With PBEsol on HSE06 geometries, we obtain for substitutional Rh in diamond cubic Si in Fd-3m, cubic (charge 0, spin 1/2, about C3v symmetry, nucleus: Si with 4 Si at 2.35 to 2.36 Å, 7.79 Å from the atom with the most spin, mean of 3 alike) (remark: sensitive to the k-mesh; the isotropic part lacks core polarization) an isotropic ²⁹Si hyperfine coupling a of -16.7 MHz and an axial ²⁹Si hyperfine coupling b (A∥ = a + 2b) of -1.76 MHz.

With PBEsol on HSE06 geometries, we obtain for Ti on Si's site next to a vacancy of C in 4H-SiC in P63mc (4H polytype, charge +1, spin 1/2, on the hexagonal site of C and the quasi-cubic site of Si, about Cs symmetry, nucleus: Si with 4 C at 1.88 to 1.93 Å, 4.79 Å from the atom with the most spin) (remark: the isotropic part lacks core polarization) an isotropic ²⁹Si hyperfine coupling a of -19.8 MHz and an axial ²⁹Si hyperfine coupling b (A∥ = a + 2b) of -2.85 MHz.